Calculated properties

Within ωB97M-V//r2SCAN+rVV10, the reaction O-Zr(C5H5)(NMe2)2* + H → O-Zr(C5H5)(NMe2)* + HNMe2 (ligand's removal by a hydrogen atom; following O-H* + ZrCp(NMe2)3 → O-Zr(C5H5)(NMe2)2* + HNMe2; the grafted Zr is bonded to one O of the surface) on hydroxylated α-cristobalite SiO2(101) with 4.9 single silanols per nm² (slab model with a 1.63 nm² lateral cell) (remark: not checked against measurements; other bonds change too) is found to have an activation energy of the reverse reaction starting from the adsorbed products of 1.90 eV and a ΔE‡_overall, largest rise from any state to a subsequent one, desorption step included of 1.25 eV.
Within r2SCAN + Boltzmann transport with a constant mean free path, La5Ni6In11 (Cmmm) (geometry optimized at the r²SCAN level, axis convention c < a < b) (remark: not checked against measurements) is found to have a relative resistivity change in a transverse magnetic field (orbital effect, averaged over three axes, B times mean free path of 100 T nm) of 3.1 %, a relative resistivity change in a transverse magnetic field (orbital effect, averaged over three axes, B times mean free path of 1000 T nm) of 74 %, a relative resistivity change from orbital motion in a longitudinal magnetic field, averaged over three axes at Bℓ = 100 T nm of 1.4 % and a relative resistivity change from orbital motion in a longitudinal magnetic field, averaged over three axes at Bℓ = 1000 T nm of 27 %.
Within r²SCAN, Co migration by the vacancy mechanism in NbN (P-6m2) (on Nb's site, paired with a vacancy of Nb) (remark: this method missed its lab check) is found to have an E_a for diffusion at constant c_v of 1.88 eV.
Within r²SCAN, an In atom (with a share of the trapped electrons; neighbours O at 2.15, 2.21, 2.23, 2.24 and 2.30 Å; nearest metal In at 2.90 Å; 4.12 Å from the defect) at interstitial H (charge -1; as a hydroxyl; nearest metals In at 2.6 Å, In at 2.6 Å, In at 2.7 Å, Ga at 2.8 Å and In at 2.8 Å) in amorphous In-Ga-Zn oxide (In:Ga:Zn = 2:2:1) (remark: not checked against measurements; a learned potential made the glass; it may ionize in a larger cell; metals trap two of the electrons, and in HSE06 such forms are almost never as stable as charge +1; without the cell's charged background, about 0.2 eV higher per unit of positive charge; with the core hole its sign may differ) is found to have an initial-state ΔBE(In 1s) vs. the In mean in the defect-free film of 0.11 eV and an initial-state ΔBE(In 1s) vs. the same atom without the defect of -0.27 eV.